| Compound | Space group | System | Theory | net magnetization [μ_B/atom] |
|---|---|---|---|---|
| CsReCl₆ | R-3, no. 148 | (11-20) surface, 14.0 Å thick | HSE12s | 0.25 |